compound  system  functional  remark  result
polar Pca2₁ Hf₀.₅Zr₀.₅O₂ containing Al on 6.25% of cation sites together with compensating O-site vacancies on 1.56% of O sites  zero stress, single Hf₁₅Zr₁₅Al₂O₆₃ SQS, single domain, axis 1 ∥ long axis, axis 3 ∥ P (fluorite reference)  HSE06 hybrid DFT  not checked against measurements  d33 -1.1 pm/V; d31 -5.1 pm/V; d32 -2.0 pm/V; d15 -5.3 pm/V; d24 11.4 pm/V; effective d33,f of a film clamped by its substrate, along c -2.89 pm/V
polar Pca2₁ HfO₂ containing Sm on 6.25% of cation sites together with compensating O-site vacancies on 1.56% of O sites  zero stress, single Hf₃₀Sm₂O₆₃ SQS, single domain, axis 1 ∥ long axis, axis 3 ∥ P (fluorite reference)  DFT-LDA  not checked against measurements  d33 -3.0 pm/V; d31 -0.9 pm/V; d32 -2.1 pm/V; d15 -1.5 pm/V; d24 7.6 pm/V; effective d33,f of a film clamped by its substrate, along c -4.06 pm/V
polar Pca2₁ phase of ZrO₂ with 6.25 cat.% Nb and N on 3.12% of anion sites  zero stress, single Zr₃₀Nb₂O₆₂N₂ SQS, single domain, axis 1 ∥ long axis, axis 3 ∥ P (fluorite reference)  r2SCAN+rVV10  not checked against measurements  d33 -2.2 pm/V; d31 -3.8 pm/V; d32 -3.5 pm/V; d15 -4.0 pm/V; d24 9.5 pm/V; effective d33,f of a film clamped by its substrate, along c -4.44 pm/V
polar orthorhombic (Pca21) HfO2 with Mg on 6.25% of the cation sites and compensating vacancies on 3.12% of the O sites  stress-free, one quasi-random Hf30Mg2O62 cell, single domain, axis 1 the long one and 3 along the polarization as counted from fluorite  HSE06 hybrid DFT  not checked against measurements  d33 -0.8 pm/V; d31 -2.3 pm/V; d32 -1.5 pm/V; d15 -1.2 pm/V; d24 6.4 pm/V; effective d33,f of a film clamped by its substrate, along c -1.91 pm/V
polar Pca2₁ Hf₀.₅Zr₀.₅O₂ containing Ca on 3.12% of cation sites together with compensating O-site vacancies on 1.56% of O sites  zero stress, single Zr₁₆Hf₁₅CaO₆₃ SQS, single domain, axis 1 ∥ long axis, axis 3 ∥ P (fluorite reference)  HSE06 hybrid DFT  not checked against measurements  d33 -1.3 pm/V; d31 -3.3 pm/V; d32 -2.3 pm/V; d15 -3.4 pm/V; d24 6.2 pm/V; effective d33,f of a film clamped by its substrate, along c -2.92 pm/V
Ce-substituted Pca2₁ Hf₀.₂₅Zr₀.₇₅O₂, 3.12% of cation sites  zero stress, single Zr₂₄Hf₇CeO₆₄ SQS, single domain, axis 1 ∥ long axis, axis 3 ∥ P (fluorite reference)  r2SCAN meta-GGA  not checked against measurements  d33 -2.0 pm/V; d31 -3.7 pm/V; d32 -2.6 pm/V; d15 -3.4 pm/V; d24 8.1 pm/V; effective d33,f of a film clamped by its substrate, along c -3.95 pm/V
B-Gd co-doped wurtzite AlN with 4.17% B and 4.17% Gd on the cation sites  cell and ions relaxed to zero stress, one Al₄₄B₂Gd₂N₄₈ SQS cell, single ferroelectric domain  r2SCAN+rVV10  this method missed its lab check  d33 5.5 pm/V; d31 -2.3 pm/V; d15 -2.9 pm/V; effective d33,f of a film clamped by its substrate, along c 4.09 pm/V
Sr-Ge co-doped wurtzite GaN with 8.33% Sr and 8.33% Ge on the cation sites  cell and ions relaxed to zero stress, one Ga₄₀Sr₄Ge₄N₄₈ SQS cell, single ferroelectric domain  r2SCAN+rVV10  this method missed its lab check  d33 3.4 pm/V; d31 -1.6 pm/V; d15 -4.4 pm/V; effective d33,f of a film clamped by its substrate, along c 2.46 pm/V
Sb-doped wurtzite AlN with Sb on 4.17% of cation sites  cell and ions relaxed to zero stress, one Al₄₆Sb₂N₄₈ SQS cell, single ferroelectric domain  HSE06 hybrid DFT  the same calculation in r2SCAN+rVV10 missed its lab check  d33 4.1 pm/V; d31 -1.8 pm/V; d15 -1.9 pm/V; effective d33,f of a film clamped by its substrate, along c 3.07 pm/V
polar Pca2₁ phase of ZrO₂ with 12.5 cat.% Nb and N on 6.25% of anion sites  zero stress, single Zr₂₈Nb₄O₆₀N₄ SQS, single domain, axis 1 ∥ long axis, axis 3 ∥ P (fluorite reference)  DFT (PBEsol)  not checked against measurements  d33 -1.6 pm/V; d31 -3.4 pm/V; d32 -3.3 pm/V; d15 -4.5 pm/V; d24 10.7 pm/V; effective d33,f of a film clamped by its substrate, along c -3.75 pm/V
wurtzite AlN with Si on 12.5% of the cation sites and compensating vacancies on 4.17% of the cation sites  stress-free, one quasi-random Al40Si6N48 cell, single domain  HSE06 hybrid DFT  the same calculation in r2SCAN+rVV10 missed its lab check  d33 5.5 pm/V; d31 -2.1 pm/V; d15 -2.7 pm/V; effective d33,f of a film clamped by its substrate, along c 4.24 pm/V
Zn-Zr co-doped wurtzite GaN with 8.33% Zn and 8.33% Zr on the cation sites  cell and ions relaxed to zero stress, one Ga₄₀Zn₄Zr₄N₄₈ SQS cell, single ferroelectric domain  DFT-LDA  the same calculation in r2SCAN+rVV10 missed its lab check  d33 5.4 pm/V; d31 -2.5 pm/V; d15 -3.9 pm/V; effective d33,f of a film clamped by its substrate, along c 3.76 pm/V
B-doped wurtzite Al₀.₆₇Sc₀.₃₃N with B on 2.08% of cation sites  cell and ions relaxed to zero stress, one Al₃₁Sc₁₆BN₄₈ SQS cell, single ferroelectric domain  DFT-LDA  the same calculation in r2SCAN+rVV10 missed its lab check  d33 34.6 pm/V; d31 -12.4 pm/V; d15 -2.5 pm/V; effective d33,f of a film clamped by its substrate, along c 15.95 pm/V
Ca-Ti co-doped wurtzite AlN with 4.17% Ca and 4.17% Ti on the cation sites  cell and ions relaxed to zero stress, one Al₄₄Ca₂Ti₂N₄₈ SQS cell, single ferroelectric domain  r2SCAN meta-GGA  the same calculation in r2SCAN+rVV10 missed its lab check  d33 6.4 pm/V; d31 -2.5 pm/V; d15 -2.6 pm/V; effective d33,f of a film clamped by its substrate, along c 4.69 pm/V
wurtzite GaN with Ca on 4.17% of the cation sites and Si on 4.17% of the cation sites  stress-free, one quasi-random Ga44Ca2Si2N48 cell, single domain  HSE06 hybrid DFT  the same calculation in r2SCAN+rVV10 missed its lab check  d33 2.9 pm/V; d31 -1.5 pm/V; d15 -3.3 pm/V; effective d33,f of a film clamped by its substrate, along c 2.12 pm/V
Zn-Si co-doped wurtzite AlN with 4.17% Zn and 4.17% Si on the cation sites  cell and ions relaxed to zero stress, one Al₄₄Zn₂Si₂N₄₈ SQS cell, single ferroelectric domain  r2SCAN+rVV10  this method missed its lab check  d33 4.9 pm/V; d31 -2.0 pm/V; d15 -2.6 pm/V; effective d33,f of a film clamped by its substrate, along c 3.74 pm/V
polar Pca2₁ phase of HfO₂ with 6.25 cat.% Y and F on 3.12% of anion sites  zero stress, single Hf₃₀Y₂O₆₂F₂ SQS, single domain, axis 1 ∥ long axis, axis 3 ∥ P (fluorite reference)  HSE06 hybrid DFT  not checked against measurements  d33 -1.6 pm/V; d31 -3.9 pm/V; d32 -1.5 pm/V; d15 -3.7 pm/V; d24 5.4 pm/V; effective d33,f of a film clamped by its substrate, along c -3.13 pm/V
hexagonal wurtzite Al₀.₇₅Sc₀.₂₅N with 4.17% anion-site P doping  cell and ions relaxed to zero stress, one Al₃₆Sc₁₂P₂N₄₆ SQS cell, single ferroelectric domain  r2SCAN+rVV10  this method missed its lab check  d33 11.7 pm/V; d31 -4.3 pm/V; d15 -2.5 pm/V; effective d33,f of a film clamped by its substrate, along c 7.70 pm/V
Li-Ga co-doped wurtzite ZnO with 4.17% Li and 4.17% Ga on the cation sites  cell and ions relaxed to zero stress, one Zn₄₄Li₂Ga₂O₄₈ SQS cell, single ferroelectric domain  HSE06 hybrid DFT  the same calculation in r2SCAN+rVV10 missed its lab check  d33 10.0 pm/V; d31 -4.8 pm/V; d15 -9.9 pm/V; effective d33,f of a film clamped by its substrate, along c 5.49 pm/V
Ca-doped wurtzite ZnO with Ca on 25% of cation sites  cell and ions relaxed to zero stress, one Zn₃₆Ca₁₂O₄₈ SQS cell, single ferroelectric domain  DFT-LDA  the same calculation in r2SCAN+rVV10 missed its lab check  d33 35.3 pm/V; d31 -14.8 pm/V; d15 -13.0 pm/V; effective d33,f of a film clamped by its substrate, along c 12.85 pm/V
Sr-Hf co-doped wurtzite GaN with 4.17% Sr and 4.17% Hf on the cation sites  cell and ions relaxed to zero stress, one Ga₄₄Sr₂Hf₂N₄₈ SQS cell, single ferroelectric domain  HSE06 hybrid DFT  the same calculation in r2SCAN+rVV10 missed its lab check  d33 3.9 pm/V; d31 -1.8 pm/V; d15 -3.4 pm/V; effective d33,f of a film clamped by its substrate, along c 2.80 pm/V
Gd,Ge-codoped polar orthorhombic (Pca2_1) HfO₂ with Gd on 12.5% and Ge on 6.25% of the cation sites and compensating vacancies on 3.12% of the O sites  zero stress, single Hf₂₆Gd₄Ge₂O₆₂ SQS, single domain, axis 1 ∥ long axis, axis 3 ∥ P (fluorite reference)  r2SCAN+rVV10  not checked against measurements  d33 -1.6 pm/V; d31 0.8 pm/V; d32 -1.7 pm/V; d15 4.1 pm/V; d24 15.4 pm/V; effective d33,f of a film clamped by its substrate, along c -2.00 pm/V
Be-doped wurtzite Zn₀.₆₇Mg₀.₃₃O with Be on 8.33% of cation sites  cell and ions relaxed to zero stress, one Zn₂₈Mg₁₆Be₄O₄₈ SQS cell, single ferroelectric domain  DFT-LDA  the same calculation in r2SCAN+rVV10 missed its lab check  d33 14.1 pm/V; d31 -6.5 pm/V; d15 -10.3 pm/V; effective d33,f of a film clamped by its substrate, along c 6.97 pm/V
polar orthorhombic (Pca21) Hf0.5Zr0.5O2 with La on 6.25% of the cation sites and compensating vacancies on 1.56% of the O sites  stress-free, one quasi-random Hf15Zr15La2O63 cell, single domain, axis 1 the long one and 3 along the polarization as counted from fluorite  r2SCAN+rVV10  not checked against measurements  d33 -2.6 pm/V; d31 -2.5 pm/V; d32 -3.0 pm/V; d15 -3.6 pm/V; d24 7.2 pm/V; effective d33,f of a film clamped by its substrate, along c -4.36 pm/V